crystal & space group & case & functional & work function Φ [eV] \\
\hline
PtRh$_2$Ru (110) & No. 99 & 7.6 Å film & r2SCAN & 5.22 \\
MoCoNi2Si5 & I-4m2 & (100) surface, 3.8 Å film & PBEsol & 4.59 \\
TiNi4P2 & P42/mnm & (001) surface, 8.8 Å film & r2SCAN & 4.70 \\
AuTa$_8$ (001) & No. 139 & 3.4 Å film & HISS & 3.85 \\